| compound | case | theory | remark | result |
|---|---|---|---|---|
| amorphous In-Ga-Zn oxide (In:Ga:Zn = 5:1:3) | nearest metal to an H on metal at interstitial H (charge -1) | r²SCAN | such values missed their lab check, which had only other elements; a learned potential made the glass; some sites include a lasting rearrangement of the glass; most sites probably have a lower form | 13-site mean of the magnitude of C_Q = eQV_zz/h for In-115 where the atom in question is In 219 MHz; ¹¹⁵In quadrupole coupling e²qQ/h (C_Q), smallest magnitude among 13 sites occupied by In 114 MHz; unsigned quadrupolar coupling C_Q of the ¹¹⁵In nucleus, greatest value among 13 sites where the species is In 358 MHz; 1σ width of the distribution of indium-115 quadrupolar coupling (C_Q) magnitudes over 13 In sites 83 MHz; ¹¹⁵In NQCC magnitude abs(C_Q), averaged over the 3 sites where it is bonded to 4 O and 1 H 229 MHz; ¹¹⁵In NQCC magnitude abs(C_Q), averaged over the 8 sites where it is bonded to 5 O and 1 H 217 MHz |
| amorphous phase of In-Ga-Zn-O with 3:2:1 cation stoichiometry | nearest metal to an H on metal at an O vacancy holding one H (charge -1; with two electrons trapped on metals) | r²SCAN | such values missed their lab check, which had only other elements; a learned potential made the glass; most sites may ionize in a larger cell; some sites include a lasting rearrangement of the glass; most sites are probably less stable than at charge +1 | 12-site mean of the magnitude of C_Q = eQV_zz/h for In-115 where the atom in question is In 269 MHz; ¹¹⁵In quadrupole coupling e²qQ/h (C_Q), smallest magnitude among 12 sites occupied by In 56 MHz; unsigned quadrupolar coupling C_Q of the ¹¹⁵In nucleus, greatest value among 12 sites where the species is In 525 MHz; 1σ width of the distribution of indium-115 quadrupolar coupling (C_Q) magnitudes over 12 In sites 153 MHz; ¹¹⁵In NQCC magnitude abs(C_Q), averaged over the 9 sites where it is bonded to 4 O and 1 H 307 MHz; ¹¹⁵In NQCC magnitude abs(C_Q), averaged over the 3 sites where it is bonded to 5 O and 1 H 153 MHz |